Calculated properties

Calculations on substitutional Sn on the Si site at the (3,1) single Shockley stacking fault on the (0001) plane in silicon carbide (SiC) (space group P63mc) (4H, Zhdanov symbol read toward the Si-face, q = 0, referenced to its hexagonal site in bulk) with PBEsol on rescaled r²SCAN geometries (VASP) (remark: not checked against measurements) yield a relative energy of the site in a cubic-stacked layer 0.9 Å from the fault centre towards the anion-terminated face of 0.041 eV, an E_seg (hexagonal stacking, 1.6 Å from the fault midplane toward the cation face) of -0.001 eV and an E_seg (hexagonal stacking, 4.1 Å from the fault midplane toward the cation face) of 0.003 eV.

With r²SCAN (VASP), we obtain for Si on P's site at the coherent twin boundary on (111) in GaP (space group F-43m) (a rotation twin, charge -1, relative to its site in the bulk on the polar fault's lower-energy side) (remark: not checked against measurements; uncertain by about 0.005 eV from the potential step across the fault) an E_seg (hexagonal stacking, 1.2 Å from the fault midplane toward the cation face) of 0.007 eV, a relative energy of the site in a cubic-stacked layer 2.0 Å from the fault centre towards the anion-terminated face of 0.004 eV, an E_seg (cubic stacking, 4.3 Å from the fault midplane toward the cation face) of -0.002 eV, a relative energy of the site in a cubic-stacked layer 5.1 Å from the fault centre towards the anion-terminated face of 0.003 eV and an E_seg (cubic stacking, 7.5 Å from the fault midplane toward the cation face) of 0.000 eV.

With RPBE on rescaled r²SCAN geometries (VASP), we obtain for Mg on Sc's site at the coherent twin boundary on (111) in Al3Sc (space group Pm-3m) (a mirror twin, relative to its site in the bulk) (remark: not checked against measurements) a relative energy of the site adjacent to 12 aluminum atoms at a distance of 0.0 Å from the middle of the fault of -0.098 eV and a relative energy of the site adjacent to 12 aluminum atoms at a distance of 2.3 Å from the middle of the fault of -0.100 eV.

With r²SCAN (VASP), we obtain for Sc_Ga at the (110) APB in gallium antimonide (GaSb) (space group F-43m) (q = 0, with respect to the same defect in the bulk) (remark: not checked against measurements) a site energy ΔE with a coordination shell of 1 Ga and 3 Sb, 1.0 Å from the central plane of the planar defect of 0.542 eV, a relative energy of the site adjacent to 4 antimony atoms at a distance of 3.3 Å from the middle of the fault of -0.035 eV and a relative energy of the site adjacent to 4 antimony atoms at a distance of 5.4 Å from the middle of the fault of -0.004 eV.

With RPBE on rescaled r²SCAN geometries (VASP), we obtain for Ru-site Ga at the (111) ISF in ruthenium (Ru) (space group Fm-3m) (relative to the bulk site) (remark: not checked against measurements; the reference site may not be converged) an E_site at d = 1.1 Å from the fault center (hexagonal layer) of 0.394 eV, a site energy at 3.2 Å from the fault center (cubic stacking) of 0.106 eV and a site energy at 5.4 Å from the fault center (cubic stacking) of -0.070 eV.

Calculations on Cu in an interstitial site at the intrinsic (111) stacking fault in germanium (Ge) (space group Fd-3m) (defect charge +1, most favorable bulk site taken as zero) with r²SCAN (VASP) (remark: not checked against measurements) yield a relative energy of the site adjacent to 4 germanium atoms at a distance of 11.1 Å from the middle of the fault of 0.067 eV, a relative energy of the site adjacent to 4 germanium atoms at a distance of 11.9 Å from the middle of the fault of 0.068 eV and a relative energy of the site adjacent to 6 germanium atoms at a distance of 13.1 Å from the middle of the fault of 0.010 eV.

With r²SCAN (VASP), we obtain for Si-site As at the (111) ISF in silicon (Si) (space group Fd-3m) (charge state 0, carrier included as in heavily doped material, relative to the bulk site) (remark: not checked against measurements; may be wrong, to judge by measurements) an E_site at d = 0.4 Å from the fault center (hexagonal layer) of -0.044 eV, an E_site at d = 2.8 Å from the fault center (hexagonal layer) of 0.007 eV, a site energy at 3.6 Å from the fault center (cubic stacking) of -0.011 eV, a site energy at 5.9 Å from the fault center (cubic stacking) of 0.012 eV and a site energy at 9.8 Å from the fault center (cubic stacking) of -0.001 eV.

With HSE06 on r²SCAN geometries (VASP), we obtain for N substituting for P at the (111) coherent twin boundary in indium phosphide (InP) (space group F-43m) (rotational twin, q = 0, referenced to the corresponding bulk site) (remark: not checked against measurements) an E_seg (hexagonal stacking, 1.3 Å from the fault midplane toward the cation face) of -0.016 eV and a relative energy of the site in a cubic-stacked layer 2.1 Å from the fault centre towards the anion-terminated face of 0.007 eV.

Calculations on In on Al's site at the intrinsic stacking fault on (111) in AlSb (space group F-43m) (charge 0, relative to its site in the bulk) with PBEsol on rescaled r²SCAN geometries (VASP) (remark: not checked against measurements) yield an E_seg (hexagonal stacking, 0.5 Å from the fault midplane toward the cation face) of -0.011 eV and a site energy at 3.1 Å from the fault center toward the anion face (hexagonal stacking) of -0.011 eV.

With r²SCAN (VASP), we obtain for Au-site Li at the (111) ISF in gold (Au) (space group Fm-3m) (relative to the bulk site) (remark: not checked against measurements) an E_site at d = 1.2 Å from the fault center (hexagonal layer) of 0.025 eV, a site energy at 3.6 Å from the fault center (cubic stacking) of 0.007 eV, a site energy at 6.0 Å from the fault center (cubic stacking) of 0.002 eV and a site energy at 10.7 Å from the fault center (cubic stacking) of 0.000 eV.

Calculations on Sb-site C at the (111) ISF in indium antimonide (InSb) (space group F-43m) (charge state -1, relative to its bulk site on the lower-energy side of the polar fault) with r²SCAN (VASP) (remark: not checked against measurements; the reference site may not be converged; uncertain by about 0.005 eV from the potential step across the fault) yield a site energy at 0.5 Å from the fault center toward the anion face (hexagonal stacking) of 0.061 eV, an E_seg (hexagonal stacking, 3.3 Å from the fault midplane toward the cation face) of 0.051 eV, a relative energy of the site in a cubic-stacked layer 4.3 Å from the fault centre towards the anion-terminated face of 0.025 eV and an E_seg (cubic stacking, 7.1 Å from the fault midplane toward the cation face) of 0.022 eV.

Calculations on Al-site Zn at the (111) ISF in aluminum (Al) (space group Fm-3m) (relative to the bulk site) with r²SCAN (VASP) (remark: not checked against measurements) yield an E_site at d = 1.2 Å from the fault center (hexagonal layer) of 0.007 eV, a site energy at 3.5 Å from the fault center (cubic stacking) of 0.025 eV, a site energy at 5.8 Å from the fault center (cubic stacking) of -0.005 eV and a site energy at 10.4 Å from the fault center (cubic stacking) of -0.001 eV.

Calculations on In-site Zn at the (111) ISF in indium arsenide (InAs) (space group F-43m) (charge state -1, relative to its bulk site on the lower-energy side of the polar fault) with r²SCAN (VASP) (remark: not checked against measurements; uncertain by about 0.005 eV from the potential step across the fault) yield an E_seg (hexagonal stacking, 0.4 Å from the fault midplane toward the cation face) of 0.045 eV, a site energy at 3.1 Å from the fault center toward the anion face (hexagonal stacking) of 0.022 eV, an E_seg (cubic stacking, 4.0 Å from the fault midplane toward the cation face) of 0.038 eV and an E_seg (cubic stacking, 11.1 Å from the fault midplane toward the cation face) of 0.028 eV.

Calculations on the cadmium impurity atom on the (111) facet of palladium (Pd) (space group Fm-3m) (stepped (557) surface, unreconstructed, close-packed {100}-faceted steps, 13.4 Å terraces, Cd spacing 8.2 Å along the step, referenced to substitutional Cd on a mid-terrace top-layer Pd site) with PBEsol (remark: not checked against measurements) yield a substitutional site energy at a step-edge Pd position of -0.12 eV, a substitutional site energy at a surface-layer Pd position at the step bottom of 0.13 eV, an E_site (solute adatom attached to the step, μ_Pd = E_bulk per atom) of 0.05 eV and a site energy as a terrace adatom (extra Pd atom referenced to the bulk) of 0.79 eV.

With r²SCAN (VASP), we obtain for B on Ga's site at the antiphase boundary on (110) in GaAs (space group F-43m) (after sliding sideways from the ideal structure, charge 0, relative to its site in the bulk) (remark: not checked against measurements; the reference site may not be converged) a site energy ΔE with a coordination shell of 1 Ga and 3 As, 0.9 Å from the central plane of the planar defect of -0.260 eV, a relative energy of the site adjacent to 4 arsenic atoms at a distance of 3.0 Å from the middle of the fault of 0.080 eV, a relative energy of the site adjacent to 4 arsenic atoms at a distance of 5.0 Å from the middle of the fault of -0.043 eV and a relative energy of the site adjacent to 4 arsenic atoms at a distance of 7.0 Å from the middle of the fault of 0.056 eV.

Calculations on Ag-site In at the (111) ISF in silver (Ag) (space group Fm-3m) (relative to the bulk site) with RPBE on rescaled r²SCAN geometries (VASP) (remark: not checked against measurements) yield an E_site at d = 1.2 Å from the fault center (hexagonal layer) of -0.013 eV and a site energy at 3.6 Å from the fault center (cubic stacking) of 0.000 eV.